r2SCAN run on O vacancy decorated with 2 H atoms near the amorphous SiO2/amorphous InGaZnO4 interface, 1.6 Å from interface 1 on the amorphous SiO2 side (remark: one site in one model; one charge is only metastable; includes a wider rearrangement of the stack; its depth differs with its charge; the same calculation in HSE06 missed its lab check) finished: E(+2/0) − EV, with EV of amorphous InGaZnO4 = 2.55 eV
HISS run on O vacancy plus added NH near the interface between amorphous Al2O3 and the amorphous InGaZnO4 beneath it, 0.7 Å from interface 2 on the amorphous InGaZnO4 side (remark: one site in one model; a metastable level in HSE06; the glass itself may hold the carrier; the passivant doesn't stay bonded at the defect; includes a wider rearrangement of the stack; the same calculation in HSE06 missed its lab check) finished: E(+2/+1) − EV, with EV of amorphous InGaZnO4 = 2.64 eV